DFT results

According to r2SCAN+rVV10, an individual Cu atom on an uncovered IrO$_2$(110) substrate (without surface reaction) (remark: this method missed its lab check; may include a change of the surface itself; the thin slab distorts) has an atomic binding energy to the surface, referenced to the atom in vacuum (positive if bound) of 3.34 eV. According to rev-vdW-DF2//r2SCAN+rVV10, the reaction BCl3 → BCl2* + Cl* (dissociative adsorption) on SiO$_2$(0001) (α-quartz, bare, siloxane termination) (periodic cell with a 1.44 nm² cross section) (remark: r2SCAN+rVV10 missed its lab check on barriers; another bond may react more easily; may be largely strain) has a reverse barrier of 0.40 eV. According to rev-vdW-DF2, the reaction Ru(C2H5)Cp(CO)2* → RuCp(CO)2* + C2H5* on Ru(10-15) precovered with 4.1 C2H5 per nm² (1.69 nm² cell) has a ruthenium-carbon distance in the activated complex (bond being broken) of 2.78 angstrom, a transition-state imaginary-mode wavenumber with immobile slab atoms, sign dropped of 118 cm^-1, a net Bader charge on the adsorbate in the activated complex of -1.13 e and a zero-point energy contribution to the forward activation barrier of -0.06 eV. According to r²SCAN, Fd-3m diamond containing 1.4×10²¹ cm⁻³ of substitutional As (0.781% of all C sites) (neutral dopants in a periodic supercell, undoped r2SCAN lattice parameters, without SOC) (remark: not checked against measurements) has a band velocity at E$_F$ normalised to the undoped value after correction for band folding by the dopant array of 0.99, a fraction of spectral weight remaining in the unfolded band at the Fermi surface (FS) of 78 %, an As-derived fraction of the band at the Fermi level E$_F$ of 8.3 % and a percentage contribution of the replaced atom to the undoped band at the Fermi level of 0.8 %.